Simulation summary

formula & space group & system & experimental value & functional & remark & result \\
\hline
monoclinic titanium tin oxide (Ti3SnO8) & P2 & - & - & HSE06 hybrid DFT & without LO-TO splitting & highest-frequency Γ mode without LO–TO splitting 821 cm-1 \\
rhombohedral cesium holmium telluride (CsHoTe2) & R-3m & (10-17) slab & - & r2SCAN+rVV10 & - & γ_surf 0.41 J m⁻² \\
tetragonal GaGe2Sb & I-42d & temperature: 300 & - & DFT (PBEsol) & - & proportion of heat-carrying phonon scattering caused by 4-phonon interactions at room temperature (Peierls-Boltzmann equation, DFT-PBEsol) 12.5 %; mean free path at which the normalised cumulative κph reaches 0.5 at room temperature in PBEsol BTE calculations 218.2 nm \\
α-SnO & P4/nmm & - & formation enthalpy -285.8 kJ/mol (romarchite) & r2SCAN0 & - & heat of formation -1.29 eV/atom \\
antifluorite Li2Te & - & - & - & r2SCAN+rVV10 & - & magnetic moment per atom 0.00 μB per atom \\
cubic Pt2ZrIn intermetallic & Fm-3m & - & - & r2SCAN, with independent particles & - & film k at 365 nm 2.34; film refractive index at 365 nm 3.29 \\
triclinic Al2Ge4O11 & P-1 & - & - & DD-RSH-CAM with spin-orbit coupling & - & calculated DD-RSH-CAM Eg(min. direct) − Eg(fundamental) 0.00 eV \\
orthorhombic strontium tin sulfide (Sr2SnS4) & Ama2 & - & - & HSE06 hybrid DFT & - & calculated E_gap 3.65 eV \\
Zn4Te3S & R3m & - & - & r2SCAN meta-GGA & - & calculated minimum direct energy gap 0.93 eV \\
LaMoO3 & Pnma & temperature: 300 & - & Boltzmann equation in r2SCAN+U & - & mean phonon Γ/ω at room temperature (r2SCAN+U BTE) 2.20 %; wave-like tunneling fraction of the lattice thermal conductivity at room temperature from the Boltzmann transport equation with r2SCAN+U 7.12 % \\
hexagonal ordered Sr0.5Ca0.5P & P-62m & - & - & DD-RSH-CAM with spin-orbit coupling & - & calculated DD-RSH-CAM Eg(min. direct) − Eg(fundamental) 0.68 eV \\
monoclinic Ba3O2Cl & C2/m & - & - & r2SCAN meta-GGA & the magnetic order is undecided & largest atomic magnetic moment 0.02 μ_B; Js 0.03 T; magnitude of the spin polarisation P at the Fermi energy 13 % \\
hexagonal thulium indium antimonide (Tm10In3Sb3) & P-62m & - & - & r2SCAN+rVV10 & - & shear modulus 49 GPa; Young's modulus 121 GPa \\
monoclinic V6CdCu9Rb2O26 & Pm & - & - & Meep, on r2SCAN+U with the gap of HSE06 & - & WGP extinction ratio at 248 nm 13.4 dB; pass-axis transmittance of the wire grid at 248 nm 63 % \\
tetragonal Ir5Pt intermetallic & P4/mmm & - & - & r2SCAN meta-GGA & - & mass per unit volume 22.23 g/cm^3; energy above the convex hull of competing phases 30 meV atom⁻¹; cohesive energy (E_coh) 6.85 eV/atom; total density of states (TDOS) at EF 1.02 per eV per atom \\
Y5Co19P12 & P-62m & - & - & r2SCAN meta-GGA & - & largest atomic magnetic moment 1.43 μ_B; Js 0.24 T; magnitude of the spin polarisation P at the Fermi energy 74 %; FM stabilisation energy against the most favourable competing order 8 meV per magnetic atom \\
triclinic potassium tin oxide (KSnO2) & P-1 & - & - & DD-RSH-CAM with spin-orbit coupling & - & calculated DD-RSH-CAM Eg(min. direct) − Eg(fundamental) 0.10 eV \\
orthorhombic NbI2Cl2 & Immm & - & - & r2SCAN+rVV10 & - & heat of formation -1.12 eV/atom \\
SrO2 & I4/mmm & - & - & HSE06 hybrid DFT & - & calculated minimum direct energy gap 4.68 eV \\
orthorhombic aluminum titanium oxide (AlTi2O5) & Cmcm & - & - & HSE06 hybrid DFT & - & calculated E_gap 1.56 eV \\
orthorhombic ordered Ca2Hf0.5Zr0.5O4 & Pbam & - & - & r2SCAN meta-GGA & - & shear modulus 75 GPa; Young's modulus 189 GPa \\
CuNiO2 & C2/m & - & - & r2SCAN+U & - & heat of formation -1.01 eV/atom \\
tetragonal cobalt hafnium nitride (CoHf2N2) & I4/mmm & compare: mixture & - & DFT-LDA & - & LDA equilibrium volume 11.13 Å^3/atom; E_f (LDA) -1.722 eV/atom; highest LDA on-site magnetic moment 0.00 μ_B \\
monoclinic strontium tungsten oxide (Sr3W2O9) & C2/c & - & - & HSE06 hybrid DFT & - & calculated E_gap 4.45 eV \\